{"compound": "SiO2(101) surface in the α-cristobalite phase with a silanol number of 4.9 OH/nm² (single silanols)", "system": "etch step (*O)3SiF + HF(g) → (*O)2SiF2 + *OH (HF breaking the Si-O back bond; biaxially strained by -2%), 1.57 nm² surface cell", "method": "HSE06-D3(BJ)//r2SCAN+rVV10 with a ωB97M-V cluster correction", "remark": "not checked against measurements", "adsorption energy of the pre-reaction complex (negative if exothermic) [eV]": -0.63, "energy change on forming the product from the separated reactants [eV]": 0.21}